Computed values

Q: What does DFT-LDA give for SrSiO3 in P-1 (remark: doubtful: it includes the strain energy of another functional's geometry)?
A: The energy of formation is -3.47 eV per atom.
Experiment gives SrSiO3 (hexagonal) a formation enthalpy of -1646 kJ/mol.